Simulation summary

crystal & case & theory & remark & r‡(Zr–S) for the reacting atoms [Å] & r‡(Zr–Cl) for the reacting atoms [Å] & r‡(Cl–W) for the reacting atoms [Å] & r‡(S–W) for the reacting atoms [Å] \\
\hline
bare W(110) & reaction [C4H9S]* + ZrCl4 → Cl* + [C4H9S]ZrCl3* at a full inhibitor layer of butanethiol (bound by BuSH → C4H9S* + ½ H2; 6.1 per nm²), less one molecule per cell,, 1.48 nm² cell & r²SCAN+rVV10 & the reference layer relaxed to a lower form & 2.69 & 2.62 & 3.29 & 3.04 \\